Simulation summary

(110)-oriented Ir2TaZr surface in P4/mmm, film 8.4 angstroms in thickness by r2SCAN => density of states within about 0.2 eV of the Fermi level 0.828 states/eV per atom
Al2CuLaNi in P4/nmm by HSE06 => density of states within about 0.2 eV of the Fermi level 0.626 states/eV per atom